Computed values

| crystal | space group | system | functional | DOS within ~0.2 eV of E_F [states/eV per atom] | spin polarisation near the Fermi level [%] | highest spin moment of any atom [μ_B] |
|---|---|---|---|---|---|---|
| cubic HgFe4Ta | No. 216 | on the lattice of TaFe4Zn | SOGGA11 | 0.830 | -5.94 | 1.589 |